Computed values

| Crystal | Symmetry | Method | Result |
|---|---|---|---|
| Ag2KRbCl6 | P-1 | r²SCAN | shear modulus (Hill average) 6.97 GPa; Young's modulus (Hill average) 18.09 GPa; energy of mixing from KAgCl3 and RbAgCl3 in the C2/c structure -0.444 meV/atom; Poisson's ratio (Hill average) 0.297; longitudinal speed of sound in a polycrystal 2.743 km/s; transverse speed of sound in a polycrystal 1.474 km/s |
| BiAgAuSe3 | P2_1/m | PET-OMAD-S (machine-learned potential) | shear modulus (Hill average) 13.56 GPa; Young's modulus (Hill average) 36.43 GPa; Poisson's ratio (Hill average) 0.343; longitudinal speed of sound in a polycrystal 2.531 km/s; transverse speed of sound in a polycrystal 1.236 km/s; elastic Debye temperature 144.5 K |
| GaMg8 | I4/mmm | MACE-MPA-0 (machine-learned potential) | shear modulus (Hill average) 15.09 GPa; Young's modulus (Hill average) 39.80 GPa; elastic constant C11 59.83 GPa; elastic constant C12 20.06 GPa; elastic constant C13 30.26 GPa; elastic constant C33 48.76 GPa |
| Cu6Au5Pt | Immm | PET-OMat-S (machine-learned potential) | shear modulus (Hill average) 40.09 GPa; Young's modulus (Hill average) 110.3 GPa; Poisson's ratio (Hill average) 0.376; longitudinal speed of sound in a polycrystal 3.702 km/s; transverse speed of sound in a polycrystal 1.649 km/s; elastic Debye temperature 226.4 K |
| Ga3AlPt10Y2 | Amm2 | PET-OMAD-S (machine-learned potential) | shear modulus (Hill average) 67.58 GPa; Young's modulus (Hill average) 180.3 GPa; highest zone-centre vibration of the computed cell 314.5 cm⁻¹; energy of mixing from YPt5Al2 and YPt5Ga2 in the I4/mmm structure 0.729 meV/atom; Poisson's ratio (Hill average) 0.334; longitudinal speed of sound in a polycrystal 4.156 km/s |
| Sc6IrRh3Cu2 | Cm | SevenNet-0 (machine-learned potential) | shear modulus (Hill average) 20.31 GPa; Young's modulus (Hill average) 57.79 GPa; highest zone-centre vibration of the computed cell 200.8 cm⁻¹; energy of mixing from Sc3Ir2Cu and Sc3Rh2Cu in the Cmmm structure -5.518 meV/atom; Poisson's ratio (Hill average) 0.423; longitudinal speed of sound in a polycrystal 4.581 km/s |
| VNi12Sb3 | P4/mmm | MACE-MPA-0 (machine-learned potential) | shear modulus (Hill average) 72.24 GPa; Young's modulus (Hill average) 189.7 GPa; elastic constant C11 257.4 GPa; elastic constant C12 128.2 GPa; elastic constant C13 127.3 GPa; elastic constant C33 239.3 GPa |
| Al4V2Y | I4/mmm | PET-OMat-S (machine-learned potential) | shear modulus (Hill average) 67.83 GPa; Young's modulus (Hill average) 166.9 GPa; elastic constant C11 184.9 GPa; elastic constant C12 71.84 GPa; elastic constant C13 66.09 GPa; elastic constant C33 154.2 GPa |